Calculated properties

[DD-PBE0 on HSE06 geometries] alpha-Al₂O₃ (#167), vacancy-fluorine pair (VO–FO), charge 0, spin 1/2, about C1 symmetry, nucleus: Al with 3 O at 1.87 to 2.05 Å, with the most spin (remark: the isotropic part lacks core polarization): isotropic hyperfine parameter a for ²⁷Al = 95.4 MHz, b(²⁷Al) = (A_∥ − A_iso)/2 = 33.5 MHz
[PBEsol on HSE06 geometries] wurtzite AlN (#186), vacancy-oxygen pair (VN–ON), charge -1, spin 1/2, about Cs symmetry, nucleus: Al with 2 N at 2.01 to 2.02 Å and 1 Al at 2.61 Å, with the most spin (remark: the isotropic part lacks core polarization): isotropic hyperfine parameter a for ²⁷Al = 6.07 MHz, b(²⁷Al) = (A_∥ − A_iso)/2 = 16.1 MHz